## CsYZnO<sub>3</sub> [Cmcm, no. 63]
r2SCAN shifted to the HSE06 gap results
static refractive index n(0): 1.82
ε<sub>∞</sub>: 3.31
refractive index n (λ = 589 nm): 1.85
birefringence in the long-wavelength limit: 0.074
589 nm birefringence: 0.078
Abbe value: 38

## RaGa<sub>2</sub>GeS<sub>6</sub> [P1, no. 1]
r2SCAN shifted to the HSE06 gap results
static refractive index n(0): 2.30
ε<sub>∞</sub>: 5.29
refractive index n (λ = 589 nm): 2.40
birefringence in the long-wavelength limit: 0.043
589 nm birefringence: 0.053
Abbe value: 18

## Al<sub>2</sub>TeSCl<sub>2</sub> [Cm, no. 8]
r2SCAN+rVV10 shifted to the HSE06 gap results
static refractive index n(0): 2.03
ε<sub>∞</sub>: 4.12
refractive index n (λ = 589 nm): 2.10
birefringence in the long-wavelength limit: 0.131
589 nm birefringence: 0.176
Abbe value: 19

## wolframite-type FeWO<sub>4</sub>
r2SCAN+U shifted to the HSE06 gap results
static refractive index n(0): 2.31
ε<sub>∞</sub>: 5.36
refractive index n (λ = 589 nm): 2.46
birefringence in the long-wavelength limit: 0.162
589 nm birefringence: 0.202
direct optical absorption onset E<sub>onset</sub> at 1 μm⁻¹: 2.45 eV
expt.: refractive index 2.305 (ferberite, single listed value for biaxial crystal)

## ScAlV<sub>2</sub>O<sub>6</sub> [P1, no. 1]
r2SCAN+U shifted to the HSE06 gap results
static refractive index n(0): 2.12
ε<sub>∞</sub>: 4.50
refractive index n (λ = 589 nm): 2.23
birefringence in the long-wavelength limit: 0.085
589 nm birefringence: 0.128
direct optical absorption onset E<sub>onset</sub> at 1 μm⁻¹: 2.64 eV

## C<sub>12</sub>H<sub>10</sub>CuN<sub>6</sub>O<sub>3</sub> [P-1, no. 2]
r2SCAN+rVV10 shifted to the HSE06 gap results
static refractive index n(0): 1.87
ε<sub>∞</sub>: 3.49
refractive index n (λ = 589 nm): 1.93
birefringence in the long-wavelength limit: 0.579
589 nm birefringence: 0.653
Abbe value: 17

## Cr<sub>4</sub>SiSe<sub>8</sub> [F-43m, no. 216]
r2SCAN shifted to the HSE06 gap results
static refractive index n(0): 3.33
ε<sub>∞</sub>: 11.1
refractive index n (λ = 589 nm): 3.61
direct optical absorption onset E<sub>onset</sub> at 1 μm⁻¹: 0.80 eV
calculated absorption onset energy minus bandgap: 0.04 eV
direct optical absorption onset E<sub>onset</sub> at 10 μm⁻¹: 1.56 eV

## Rb2GeO2Se [C2/m]
r2SCAN+rVV10 shifted to the HSE06 gap results
static refractive index n(0): 1.79
ε<sub>∞</sub>: 3.21
refractive index n (λ = 589 nm): 1.83
birefringence in the long-wavelength limit: 0.194
589 nm birefringence: 0.221
Abbe value: 25

## Na4OAt2 [I4/mmm]
r2SCAN+rVV10 shifted to the HSE06 gap results
static refractive index n(0): 1.92
ε<sub>∞</sub>: 3.69
refractive index n (λ = 589 nm): 2.00
birefringence in the long-wavelength limit: 0.003
589 nm birefringence: 0.004
Abbe value: 16

## Ca3Bi2 [P-3m1]
r2SCAN shifted to the HSE06 gap+SOC results
static refractive index n(0): 3.20
ε<sub>∞</sub>: 10.3
refractive index n (λ = 589 nm): 3.91
birefringence in the long-wavelength limit: 0.122
589 nm birefringence: 0.971
direct optical absorption onset E<sub>onset</sub> at 1 μm⁻¹: 1.16 eV

## V2Br5Cl [P1]
r2SCAN+U+rVV10 shifted to the HSE06 gap results
static refractive index n(0): 2.06
ε<sub>∞</sub>: 4.23
refractive index n (λ = 589 nm): 2.17
birefringence in the long-wavelength limit: 0.191
589 nm birefringence: 0.258
direct optical absorption onset E<sub>onset</sub> at 1 μm⁻¹: 2.71 eV

## K3IrF6 [P21/c]
r2SCAN shifted to the HSE06 gap results
static refractive index n(0): 1.49
ε<sub>∞</sub>: 2.21
refractive index n (λ = 589 nm): 1.50
birefringence in the long-wavelength limit: 0.005
589 nm birefringence: 0.005
Abbe value: 78

## C<sub>10</sub>H<sub>12</sub>Nd<sub>2</sub>O<sub>14</sub> [P-1, no. 2]
r2SCAN+rVV10 shifted to the HSE06 gap results
static refractive index n(0): 1.65
ε<sub>∞</sub>: 2.73
refractive index n (λ = 589 nm): 1.67
birefringence in the long-wavelength limit: 0.098
589 nm birefringence: 0.106
Abbe value: 57

## Cs2PdH2 [Pnnm]
r2SCAN+rVV10 shifted to the HSE06 gap results
static refractive index n(0): 1.97
ε<sub>∞</sub>: 3.88
refractive index n (λ = 589 nm): 2.19
birefringence in the long-wavelength limit: 0.135
589 nm birefringence: 0.278
direct optical absorption onset E<sub>onset</sub> at 1 μm⁻¹: 2.49 eV

## Cs2SrAs2O6 [R-3m]
r2SCAN shifted to the HSE06 gap results
static refractive index n(0): 1.75
ε<sub>∞</sub>: 3.06
refractive index n (λ = 589 nm): 1.78
birefringence in the long-wavelength limit: 0.017
589 nm birefringence: 0.029
Abbe value: 38

## 6H-perovskite Ba3NdRu2O9 [P63/mmc]
r2SCAN shifted to the HSE06 gap results
static refractive index n(0): 2.39
ε<sub>∞</sub>: 5.72
refractive index n (λ = 589 nm): 2.39
birefringence in the long-wavelength limit: 0.294
589 nm birefringence: 0.649
direct optical absorption onset E<sub>onset</sub> at 1 μm⁻¹: 1.72 eV

## GdZrF<sub>7</sub> [P2<sub>1</sub>, no. 4]
r2SCAN shifted to the HSE06 gap results
static refractive index n(0): 1.48
ε<sub>∞</sub>: 2.18
refractive index n (λ = 589 nm): 1.48
birefringence in the long-wavelength limit: 0.013
589 nm birefringence: 0.014
Abbe value: 85

## FrMnF<sub>3</sub> [R-3m, no. 166]
r2SCAN+U shifted to the HSE06 gap results
static refractive index n(0): 1.57
ε<sub>∞</sub>: 2.48
refractive index n (λ = 589 nm): 1.59
birefringence in the long-wavelength limit: 0.007
589 nm birefringence: 0.007
Abbe value: 71

## C<sub>16</sub>H<sub>13</sub>NO<sub>4</sub> [P-1, no. 2]
r2SCAN+rVV10 shifted to the HSE06 gap results
static refractive index n(0): 1.88
ε<sub>∞</sub>: 3.55
refractive index n (λ = 589 nm): 1.99
birefringence in the long-wavelength limit: 0.454
589 nm birefringence: 0.584
Abbe value: 8.7

## AgGaO<sub>2</sub> [I-42d, no. 122]
r2SCAN shifted to the HSE06 gap results
static refractive index n(0): 2.05
ε<sub>∞</sub>: 4.20
refractive index n (λ = 589 nm): 2.25
birefringence in the long-wavelength limit: 0.032
589 nm birefringence: 0.295
direct optical absorption onset E<sub>onset</sub> at 1 μm⁻¹: 1.78 eV

## FrLiCdSe<sub>2</sub> [I-4m2, no. 119]
r2SCAN+rVV10 shifted to the HSE06 gap results
static refractive index n(0): 2.23
ε<sub>∞</sub>: 4.99
refractive index n (λ = 589 nm): 2.38
birefringence in the long-wavelength limit: 0.036
589 nm birefringence: 0.041
direct optical absorption onset E<sub>onset</sub> at 1 μm⁻¹: 2.53 eV

## Ag<sub>2</sub>BiSbS<sub>4</sub> [Imma, no. 74]
r2SCAN shifted to the HSE06 gap results
static refractive index n(0): 3.89
ε<sub>∞</sub>: 15.2
refractive index n (λ = 589 nm): 4.95
birefringence in the long-wavelength limit: 0.058
589 nm birefringence: 0.356
direct optical absorption onset E<sub>onset</sub> at 1 μm⁻¹: 1.88 eV

## Na<sub>2</sub>Ce<sub>2</sub>NpS<sub>6</sub> [C2/m, no. 12]
r2SCAN+rVV10 shifted to the HSE06 gap results
static refractive index n(0): 2.23
ε<sub>∞</sub>: 4.98
refractive index n (λ = 589 nm): 2.64
birefringence in the long-wavelength limit: 0.318
589 nm birefringence: 0.782
direct optical absorption onset E<sub>onset</sub> at 1 μm⁻¹: 2.30 eV

## Sr2NAt [R-3m]
r2SCAN+rVV10 shifted to the HSE06 gap results
static refractive index n(0): 2.33
ε<sub>∞</sub>: 5.42
refractive index n (λ = 589 nm): 2.52
birefringence in the long-wavelength limit: 0.055
589 nm birefringence: 0.058
direct optical absorption onset E<sub>onset</sub> at 1 μm⁻¹: 2.61 eV

## TlCrO<sub>4</sub> [Pnma, no. 62]
r2SCAN shifted to the HSE06 gap results
static refractive index n(0): 2.23
ε<sub>∞</sub>: 4.99
refractive index n (λ = 589 nm): 2.37
birefringence in the long-wavelength limit: 0.047
589 nm birefringence: 0.063
Abbe value: 11

## LaRhF<sub>6</sub> [Fm-3m, no. 225]
r2SCAN shifted to the HSE06 gap results
static refractive index n(0): 1.49
ε<sub>∞</sub>: 2.23
refractive index n (λ = 589 nm): 1.51
Abbe value: 52
direct optical absorption onset E<sub>onset</sub> at 1 μm⁻¹: 6.50 eV
calculated absorption onset energy minus bandgap: 2.12 eV

## Na2AgU2Se6 [C2/m]
r2SCAN+rVV10 shifted to the HSE06 gap results
static refractive index n(0): 3.37
ε<sub>∞</sub>: 11.4
refractive index n (λ = 589 nm): 2.76
birefringence in the long-wavelength limit: 1.820
589 nm birefringence: 0.094
direct optical absorption onset E<sub>onset</sub> at 1 μm⁻¹: 0.52 eV

## LiBaGaF6 [P312]
r2SCAN shifted to the HSE06 gap results
static refractive index n(0): 1.44
ε<sub>∞</sub>: 2.07
refractive index n (λ = 589 nm): 1.44
birefringence in the long-wavelength limit: 0.010
589 nm birefringence: 0.010
Abbe value: 100

## olivine LiFePO<sub>4</sub>
r2SCAN+U shifted to the HSE06 gap results
static refractive index n(0): 1.71
ε<sub>∞</sub>: 2.91
refractive index n (λ = 589 nm): 1.72
birefringence in the long-wavelength limit: 0.066
589 nm birefringence: 0.071
Abbe value: 55
expt.: refractive index 1.702 (triphylite, at 589 nm, greatest principal value), size of the birefringence 0.007 (triphylite, at 589 nm)

## Rb2KAu3As2 [R-3m]
r2SCAN+rVV10 shifted to the HSE06 gap results
static refractive index n(0): 2.83
ε<sub>∞</sub>: 8.00
refractive index n (λ = 589 nm): 3.59
birefringence in the long-wavelength limit: 0.196
589 nm birefringence: 0.658
direct optical absorption onset E<sub>onset</sub> at 1 μm⁻¹: 1.87 eV

## antiperovskite Sr<sub>3</sub>PN [Pm-3m, no. 221]
r2SCAN+rVV10 shifted to the HSE06 gap results
static refractive index n(0): 2.60
ε<sub>∞</sub>: 6.78
refractive index n (λ = 589 nm): 3.04
direct optical absorption onset E<sub>onset</sub> at 1 μm⁻¹: 1.75 eV
calculated absorption onset energy minus bandgap: 0.45 eV
direct optical absorption onset E<sub>onset</sub> at 10 μm⁻¹: 2.37 eV

## Gd<sub>2</sub>Si<sub>2</sub>O<sub>7</sub> [P4<sub>1</sub>2<sub>1</sub>2, no. 92]
r2SCAN shifted to the HSE06 gap results
static refractive index n(0): 1.77
ε<sub>∞</sub>: 3.12
refractive index n (λ = 589 nm): 1.78
birefringence in the long-wavelength limit: 0.022
589 nm birefringence: 0.023
Abbe value: 66